{"formula": "a-Si3N4 with 4.3 NH2/nm² and 4.3 NH/nm²", "case": "reaction N-H* + MoCl5 → N-MoCl4* + HCl at a full inhibitor layer of trichloro(propyl)silane (bound by Si(nPr)Cl3 + H* → SiC3H7Cl2* + HCl; 2.6 per nm²), 1.16 nm² periodic slab model", "xc": "rev-vdW-DF2//r2SCAN+rVV10", "remark": "not checked against measurements; its edge-sharing tetrahedra may be unusually reactive; one patch of a glass that a learned potential made; the slab has a lower form", "reaction energy (from the separated reactants to the adsorbed products) [eV]": 1.22, "reaction energy (from the separated reactants to the separated products) [eV]": 0.77}
{"formula": "bare W(110) surface", "case": "reaction Hf(NMe2)4 → C8H23HfN4* + H* (by C-H scission; Hf(NMe2)4 = tetrakis(dimethylamido)hafnium) at a full inhibitor layer of butanal (bound by butanal → C4H7O* + ½ H2; 4.0 per nm²), 1.48 nm² periodic slab model", "xc": "optB88-vdW//r2SCAN+rVV10", "remark": "not checked against measurements; a product has no bond to the surface, and might desorb", "reaction energy (from the separated reactants to the adsorbed products) [eV]": -0.21}
{"formula": "H loss from Ta(NH)F* to give TaNF* and H* on the N-terminated (10-11) facet of epsilon-TaN", "xc": "r2SCAN+rVV10//rev-vdW-DF2", "remark": "this method puts whole depositions too far uphill", "reaction energy (each species adsorbed separately) [eV]": -0.78}
{"formula": "a-Ta2O5 with an OH site density of 4.7 sites/nm²", "case": "reaction [C4H9O3P]H* + Hf(NMe2)4 → [C4H9O3P]Hf(NMe2)3* + HNMe2 (Hf(NMe2)4 = tetrakis(dimethylamido)hafnium) at a full inhibitor layer of butylphosphonic acid (bound by BuPO3H2 + OH* → PC4H10O3* + H2O; 4.7 per nm²), 1.27 nm² periodic slab model", "xc": "r2SCAN+rVV10", "remark": "not checked against measurements; one patch of a glass that a learned potential made; the separated products may be too high; the slab has a lower form", "reaction energy (from the separated reactants to the separated products) [eV]": 0.06}
{"formula": "bare Mo(110)", "case": "reaction MoO2Cl2 → MoO2Cl* + Cl* at a full inhibitor layer of methanesulfonic acid (bound by MeSO3H → CH3SO3* + ½ H2; 5.9 per nm²), 1.54 nm² cell", "xc": "r2SCAN+rVV10", "remark": "not checked against measurements; includes a rearrangement of the surface; the inhibitors move aside, over an unknown barrier", "reaction energy (from the separated reactants to the adsorbed products) [eV]": 0.17}
{"formula": "reaction Ru(chd)(CO)2* → Ru(CO)2* + chd* on Ru(10-11)", "case": "chd: 1,3-cyclohexadiene", "xc": "rev-vdW-DF2", "remark": "this method puts whole depositions too far uphill", "reaction energy (each species adsorbed separately) [eV]": -0.50}
{"formula": "hydroxylated m-ZrO2(-111) slab carrying 4.5 bridging OH per nm²", "case": "reaction O-H* + Mo(NMe2)4 → O-Mo(NMe2)3* + HNMe2 (Mo(NMe2)4 = tetrakis(dimethylamido)molybdenum), 1.33 nm² periodic slab model", "xc": "optB88-vdW//r2SCAN+rVV10", "remark": "not checked against measurements", "reaction energy (from the separated reactants to the separated products) [eV]": -1.43, "reaction energy (from the separated reactants to the separated products, with the surface annealed) [eV]": -1.64}
{"formula": "Ir(acac)3(ad) + O(ad) → Ir(CH3C(O)CC(CH3)O)(acac)2(ad) + OH(ad) at the iridium (211) surface", "case": "acac: acetylacetonate", "xc": "rev-vdW-DF2", "remark": "this method puts whole depositions too far uphill", "reaction energy (each species adsorbed separately) [eV]": -1.33}